Q: What does ωB97X-D3(BJ) give for the transition state of the gas-phase abstraction SiH(N(CH3)2)3 + NH2 → Si(N(CH3)2)3 + NH3 (doublet path)?
A: The length of the breaking Si–H bond is 1.62 Å, the Mayer bond order of the scissile silicon–hydrogen bond is 0.70, the forming N–H bond length is 1.46 Å and the Mayer bond order of the developing nitrogen–hydrogen bond is 0.35.

Task: estimate the HSE06 ΔSCF on r2SCAN+rVV10 geometries result for an O atom (bonded to N, and to Hf of the surface) of intact adsorbed Co(CO)3(NO) on hydroxylated m-HfO2(-111) slab with 2.3 singly coordinated and 2.3 bridge-bonded OH groups per nm² of surface (coverage 0.76 per nm²) (remark: its lab check passed, but had no case like this; a bond of the surface opens).
Answer: binding energy Eb of the oxygen 1s level with respect to the vacuum level of the surface without adsorbates (calibrated to one measured line) 537.62 eV and ΔBE(O 1s) vs. the substrate peak 2.43 eV

Q: What does LAK with a full core hole on r2SCAN geometries give for an O atom (neighbours Ga at 1.83 Å (which has 4 O), Ga at 1.90 Å (4 O), In at 2.13 Å (6 O)) in In-Ga-O in the amorphous phase (In:Ga at. ratio 1:1) (defect-free, quenched sample 6, 1 eV broadening, energy scale calibrated to ZnO's measured peak) (remark: not checked against measurements; a learned potential made the glass)?
A: The maximum cross-section σ_max of the 1st of 3 O K-edge absorption peaks is 1.05 Mb, the σ_abs at O K-edge peak 2 of 3 is 0.96 Mb and the O K-edge absorption cross section at the 3rd of 3 peaks is 0.46 Mb.

Q: What does LDA give for halite-type AlN with yttrium replacing 8.33% of the host cations (stress-free, one quasi-random Al44Y4N48 cell) (remark: the same calculation in r2SCAN+rVV10 missed its lab check)?
A: The ΔE relative to wurtzite is 202.9 meV per formula unit.

Q: What does r2SCAN+rVV10 give for one S atom on free-standing monolayer 1H-WS2 with two S vacancies, one in each face and as close as they can be (at the transition state for passing through) (remark: bonds of the sheet break open; changing places with one of the sheet's atoms may be far easier)?
A: The total spin magnetic moment is 2 μ_B.

Q: What does HSE06 ΔSCF on r2SCAN+rVV10 geometries give for a C atom (in a molecule with no bond to the surface; bonded to 4 C) of intact adsorbed dicobalt hexacarbonyl tert-butylacetylene on hydroxylated α-Al2O3(0001) slab carrying 15.3 bridging OH groups per square nanometer of surface (coverage 0.73 per nm²) (remark: its lab check passed, but had no case like this)?
A: The binding energy Eb of the carbon 1s level with respect to the vacuum level of the surface without adsorbates (calibrated to one measured line) is 290.32 eV.

Task: estimate the transition-state theory with Eckart tunneling on ωB97M-V//ωB97X-D3(BJ) result for the exchange reaction SnH(CH3)3(g) + AlH3(g) → SnH2(CH3)2(g) + AlH2(CH3)(g) (remark: not checked against measurements).
Answer: log₁₀ reaction probability per collision (100 °C, high-pressure limit) -8.7, log₁₀ reaction probability per collision (200 °C, high-pressure limit) -7.8, log₁₀ reaction probability per collision (300 °C, high-pressure limit) -7.2 and log₁₀ reaction probability per collision (400 °C, high-pressure limit) -6.8

Task: estimate the harmonic transition-state theory on r2SCAN+rVV10//rev-vdW-DF2 result for the surface reaction Si3H8* → SiH3SiH2SiH2* + H* over CoSi(100) (Co/Si termination) at an iPr-amd coverage of 1.3 per nm² (1.56 nm² cell, iPr-amd: N,N'-diisopropylacetamidinate) (remark: the same calculation in rev-vdW-DF2 missed its lab check on clean surfaces' barriers; an adsorbate has partly split; an adsorbed state may be short-lived; it may split as it lands; no saddle, as the path falls straight to the products; the slab's lower magnetic state isn't used).
Answer: log10 of the forward rate constant in s⁻¹ at 200 °C 9.5, log10 of the forward rate constant in s⁻¹ at 300 °C 10.1 and log10 of the forward rate constant in s⁻¹ at 400 °C 10.6